{"compound": "Ge4Pd4Y3", "space_group": "Immm", "method": "r2SCAN", "volume-normalized absorption cross section of a small nanosphere in water (400–700 nm) [μm²/μm³]": 22, "volume-normalized absorption cross section of a small nanosphere in water (700–1350 nm) [μm²/μm³]": 8.0}
{"compound": "MgMn5Se6", "space_group": "C2/m", "method": "r2SCAN", "calculated derivative of the smallest direct gap with respect to ln V [eV]": 3.31, "logarithmic volume derivative of the magnetic moment": 0.19, "K [GPa]": 71.3}
{"compound": "Al2Ga4Sn", "space_group": "P-1", "method": "r2SCAN", "E_f [eV atom⁻¹]": 0.14}
{"compound": "Fr2O", "space_group": "R-3m", "method": "HSE06", "calculated electronic band gap [eV]": 1.67}
{"compound": "copper diselenite", "space_group": "P2_1/c", "method": "r2SCAN", "shortest Se–O bond length [Å]": 1.67, "shortest Cu–O bond length [Å]": 1.94}
{"compound": "Ti3TaSe8", "space_group": "R-3m", "method": "r2SCAN+rVV10", "Ti 3d orbital occupancy per atom": 2.7, "E_F-referenced center of mass of the occupied Ti 3d partial DOS [eV]": -3.02, "Ta 5d orbital occupancy per atom": 3.7, "Se 4p orbital occupancy per atom": 4.4, "E_F-referenced center of mass of the occupied Se 4p partial DOS [eV]": -3.22}
{"compound": "MgPtO2", "space_group": "Cmmm", "method": "r2SCAN", "main component V_zz of the EFG tensor at Mg [×10²¹ V/m²]": -1.49, "EFG asymmetry parameter η at the Mg site": 0.02, "size of the Mg NMR quadrupolar coupling C_Q [MHz]": 7.18, "highest ν_NQR(Mg) [MHz]": 2.15}
{"compound": "AuSbTe", "space_group": "C2/c", "method": "r2SCAN+rVV10", "Te 5s orbital occupancy per atom": 1.9, "DOS-weighted average of E − E_VBM over occupied Te 5s states [eV]": -11.37, "Te 5p orbital occupancy per atom": 4.3, "DOS-weighted average of E − E_VBM over occupied Te 5p states [eV]": -2.98}
{"compound": "gadolinium iodate", "space_group": "P2_1/c", "method": "r2SCAN", "O 2p orbital occupancy per atom": 4.9, "DOS-weighted average of E − E_VBM over occupied O 2p states [eV]": -2.16}
{"compound": "Ta5Nb2V", "space_group": "Pbam", "method": "r2SCAN", "calculated SOC-corrected band gap [eV]": 0.00}
{"compound": "Tl4SiS4", "space_group": "Cc", "method": "r2SCAN+rVV10", "hole effective mass at 6° from the c* axis [m_0]": 0.74, "hole effective mass along the b axis [m_0]": 2.8, "effective mass of holes at 6° to the a-axis [m_0]": 3.9}
{"compound": "AsGe2Sc6Te3", "space_group": "C2/m", "method": "r2SCAN", "hyperbolic bandwidth [eV]": 0.00, "absorptive part ε_2 of the interband dielectric function averaged from 800 to 2500 nm": 7.4}
{"compound": "Cr2MnV", "space_group": "F-43m", "method": "r2SCAN", "logarithmic volume derivative of the magnetic moment": 1.66, "K [GPa]": 101}
{"compound": "Ni2PtSb6", "space_group": "P-31m", "method": "r2SCAN", "density of states at the Fermi energy including spin-orbit interaction [per eV per atom]": 0.28}
{"compound": "La5Ni2Ge", "space_group": "I4/mcm", "method": "r2SCAN", "density of states at the Fermi level [per eV per atom]": 0.72}
{"compound": "NaEuPS4", "space_group": "P21/m", "method": "r2SCAN", "net magnetization [μB/atom]": 1.00}
{"compound": "RuI3", "space_group": "R-3", "method": "r2SCAN+rVV10", "E_f [eV atom⁻¹]": -0.14, "experiment": "RuI3 (phase not stated): formation enthalpy = -65.7 kJ/mol, or -0.17 eV/atom (298 K)"}
{"compound": "Hf4InPd15", "space_group": "P4/mmm", "method": "r2SCAN", "resistivity × MFP, worst axis [×10⁻¹⁶ Ω m²]": 86.2}
{"compound": "C8H12FeN2O4S", "space_group": "Pmc21", "method": "r2SCAN+rVV10 shifted to the HSE06 gap", "direct absorption onset at α = 1 μm⁻¹ [eV]": 5.45, "calculated absorption onset energy minus bandgap [eV]": 1.53, "direct absorption onset at α = 10 μm⁻¹ [eV]": 7.12, "direct-transition absorption coefficient α(589 nm) [per μm]": 0.00, "photovoltaic efficiency limit of a 0.5 μm film from direct optical transitions [%]": 0.0}
{"compound": "bismuth monochloride", "space_group": "C2/m", "method": "r2SCAN + spin-orbit coupling", "hole-band spin splitting [meV]": 0.00, "valence-band spin-splitting constant [eV Å]": 0.00, "conduction-band spin splitting [meV]": 0.00, "conduction-band spin-splitting constant α [eV Å]": 0.00}
{"compound": "TiPd3Zn2", "space_group": "P4/mmm", "method": "r2SCAN", "reflectance dip wavelength [nm]": 470, "reflectance R(λ_dip) [%]": 50}
{"compound": "GaInLa2Te5", "space_group": "Cmc2_1", "method": "r2SCAN+rVV10", "shortest Ga–Te bond length [Å]": 2.65, "shortest In–Te bond length [Å]": 3.10, "shortest La–Te bond length [Å]": 3.23}
{"compound": "Ga4Rh2ScY", "space_group": "Amm2", "method": "r2SCAN", "interband ε_2 at 3 eV": 12, "interband ε_2 at 5 eV": 8.9}
{"compound": "In2Se2Te", "space_group": "I4_1md", "method": "r2SCAN+rVV10", "pressure derivative of the band gap [meV/GPa]": 6.0, "calculated V(dE_g/dV) [eV]": -0.11, "calculated derivative of the smallest direct gap with respect to ln V [eV]": -0.11, "K [GPa]": 17.9}
{"compound": "CsEuI3", "space_group": "P4/mbm", "method": "r2SCAN+rVV10", "net magnetization [μB/atom]": 0.00}
{"compound": "AlIrO6Sr2", "space_group": "Fm-3m", "method": "r2SCAN", "remark": "metallic, and in good metals electrons carry most of the heat", "B/G": 1.86, "longitudinal sound velocity [km/s]": 6.75, "transverse elastic wave velocity v_t [km/s]": 3.78, "mean sound velocity v_m [km/s]": 4.21, "T_D [K]": 556, "κ_ph,min [W/m-K]": 1.6}
{"compound": "O6Ti2V", "space_group": "P4_2/mnm", "method": "r2SCAN+U", "largest magnetic moment from the spin density integrated over an atomic sphere [μ_B]": 0.81, "energy of the lowest competing magnetic order relative to the lowest altermagnetic order [meV per magnetic atom]": -2.5}
{"compound": "Al8FeMg3O36Si10", "space_group": "C2", "method": "r2SCAN+U", "on-site magnetic moment m_Fe [μ_B]": 3.52}
{"compound": "Ga2YZn4", "space_group": "Cmmm", "method": "r2SCAN", "bare conduction-electron plasma energy E_p [eV]": 6.04, "lowest bare plasma energy over all polarisations [eV]": 5.82, "lowest plasmon frequency [eV]": 13.76, "plasmonic FOM (−Re ε/Im ε) at 633 nm": 0.04, "total solar absorptance of an opaque surface [%]": 36, "T_vis of a 10 nm film [%]": 15}
{"compound": "3R-niobium disulfide", "space_group": "R3m", "method": "r2SCAN+rVV10", "energy offset ΔE to the next same-spin valence band [eV]": 0.13}
{"compound": "AgSnZnZr", "space_group": "Pmmm", "system": "119Sn Mössbauer spectrum", "method": "r2SCAN", "Sn Mössbauer isomer shift with respect to CaSnO3 or SnO2 [mm/s]": 1.85, "quadrupole splitting ΔE_Q of Sn [mm/s]": -1.94, "main component V_zz of the EFG tensor at Sn [×10²¹ V/m²]": 23.4, "EFG asymmetry parameter η at the Sn site": 0.15}
{"compound": "HoK2NpO6", "space_group": "Fm-3m", "method": "r2SCAN shifted to the HSE06 gap", "remark": "4f levels left out", "refractive index n (λ → ∞)": 2.02, "electronic part of the relative permittivity (ε_el)": 4.08, "refractive index n (λ = 589 nm)": 2.10, "Abbe's number": 17, "direct absorption onset at α = 1 μm⁻¹ [eV]": 3.92, "calculated absorption onset energy minus bandgap [eV]": 0.84}